At the r2SCAN with half a core hole level, an O atom (neighbours Zn at 1.98 Å (which has 4 O), Zn at 1.99 Å (5 O), In at 2.13 Å (5 O), In at 2.14 Å (5 O)) in amorphous phase of In-Ga-Zn-O with 10:1:1 cation stoichiometry (undefected host, quenched structure no. 4, broadening width 1 eV, energies corrected to reproduce the experimental peak in ZnO) (remark: not checked against measurements; a learned potential made the glass) shows a maximum cross-section σ_max of the 1st of 4 O K-edge absorption peaks of 1.16 Mb, an O K-edge XANES peak height (absolute cross section, 2nd of 4 peaks) of 0.67 Mb, an O K-edge absorption cross section at the 3rd of 4 peaks of 0.57 Mb and a photoabsorption cross-section σ at O K-edge peak 4 of 4 of 0.74 Mb.
At the r2SCAN with half a core hole level, an O atom (neighbours In at 2.07 Å (which has 5 O), In at 2.09 Å (6 O), In at 2.12 Å (6 O)) in amorphous phase of In-Ga-Zn-O with 2:2:1 cation stoichiometry (undefected host, quenched structure no. 2, broadening width 1 eV, energies corrected to reproduce the experimental peak in ZnO) (remark: not checked against measurements; a learned potential made the glass) shows a maximum cross-section σ_max of the 1st of 3 O K-edge absorption peaks of 1.05 Mb, an O K-edge XANES peak height (absolute cross section, 2nd of 3 peaks) of 0.92 Mb and an O K-edge absorption cross section at the 3rd of 3 peaks of 0.41 Mb.